Ag2SeS3Ta2O14 (No. 6) | r2SCAN+D3(BJ) | energy of formation: -1.64 eV/atom
Ga3Al2N2SbP2 (No. 8) | PET-OMat-S (machine-learned potential) | energy of formation: -0.34 eV/atom
SrPt2In3 (No. 63), (110) slab, 6.7 Å film | PET-MAD-S 1.6 (machine-learned potential) | surface energy: 0.77 J/m2
ordered Mg0.875Hg0.125S0.25Te0.75 (No. 6) | HSE06 (remark: doubtful: it includes the strain energy of another functional's geometry) | energy of mixing from Mg4STe3 and Hg4STe3 in the R3m structure: -10.08 meV/atom
MgCuAs (No. 156), (11-20) slab, 6.2 Å film | r2SCAN | electron affinity: 4.10 eV
Pd3NiSn6 (No. 14), neutral Sn interstitial, 40-atom cell | PBEsol | density of states within about 0.4 eV of the Fermi level: 0.398 states/eV per atom
Mn3Al3Si2Ge (No. 42) | SevenNet-0 (machine-learned potential) | transverse speed of sound in a polycrystal: 3.080 km/s | elastic Debye temperature: 442.1 K
Pd2CoCuO4 (No. 10) | CHGNet 0.3.0 (machine-learned potential) | energy of mixing from PdCoO2 and PdCuO2 in the R-3m structure: -11.24 meV/atom